kesterite-type ZnCu2GeSe4, aluminum dopant on a zinc site, 1 of 4 replaced by PBE+rVV10L (remark: doubtful: it includes the strain energy of another functional's geometry) → substitution energy -0.08 eV
Na2HPO4 (space group P2_1, monoclinic), chlorine dopant on an oxygen site (site 4 of 4), 1 of 16 replaced by r2SCAN (remark: doubtful) → substitution energy 4.16 eV